Computed values

| Crystal | Symmetry | System | Method | Result |
|---|---|---|---|---|
| orthorhombic Sc5SbBi4 | Immm | - | vdW-DF3-opt1 | electronic DOS in a window of about ±0.2 eV centered on the Fermi energy 0.197 states/eV per atom |
| rhombohedral Ta2Ti3Ni | R-3m | - | DFT-r2SCAN | electronic DOS in a window of about ±0.2 eV centered on the Fermi energy 0.897 states/eV per atom; Drude plasma energy ħω_p averaged over directions 2.717 eV; intraband plasma frequency ωp (E ∥ ab) 2.426 eV; Drude ħω_p (c-axis component) 3.222 eV; ρ0λ averaged over transport directions 17.49 10⁻¹⁶ Ω m²; ab-plane ρ × λ 21.74 10⁻¹⁶ Ω m² |
| orthorhombic WGa2 | Cmcm | lattice fixed to that of WAl2 | MS-B86bl | electronic DOS in a window of about ±0.2 eV centered on the Fermi energy 0.258 states/eV per atom |
| orthorhombic NbWMoC3 | Amm2 | - | DFT-PBEsol | electronic DOS in a window of about ±0.2 eV centered on the Fermi energy 0.493 states/eV per atom; shear modulus (VRH average) 206.6 GPa; polycrystalline Young's modulus (Hill) 518.1 GPa; Drude plasma energy ħω_p averaged over directions 4.243 eV; ρ0λ averaged over transport directions 11.37 10⁻¹⁶ Ω m²; Poisson's ratio (Voigt–Reuss–Hill average) 0.254 |
| rhombohedral MoPd4 | R-3m | biaxially strained by -0.75% in the (0001) plane | DFT-PBEsol | electronic DOS in a window of about ±0.2 eV centered on the Fermi energy 1.270 states/eV per atom; E_strain 2.311 meV atom⁻¹; average in-plane stress (σxx + σyy)/2 (tensile > 0) -3.501 GPa |
| V6NbMo | Amm2 | - | vdW-DF2 | electronic DOS in a window of about ±0.2 eV centered on the Fermi energy 1.609 states/eV per atom |
| cubic Ni2In | Fd-3m | - | PBEsol+SOC | electronic DOS in a window of about ±0.2 eV centered on the Fermi energy 1.300 states/eV per atom |
| rhombohedral V4Mo | R-3m | P = 12 GPa | DFT-r2SCAN | electronic DOS in a window of about ±0.2 eV centered on the Fermi energy 1.272 states/eV per atom |